Calculated properties

bare Ge(100), with buckled dimers (p(2×2)), surface Ge atom (bonded to 3 Ge, and to O of the adsorbate; 0.6 Å below the adsorbate-free surface's top heavy atom) beside intact adsorbed acetone, coverage 0.78 per nm² by HSE06 ΔSCF on r2SCAN+rVV10 geometries (remark: a 3p hole stands in for the 3d one) → binding energy E_b of the germanium 3d5/2 level with respect to the vacuum level of the surface without adsorbates (calibrated to one measured line) 33.94 eV, Ge 3d5/2 CLS relative to the substrate component 0.12 eV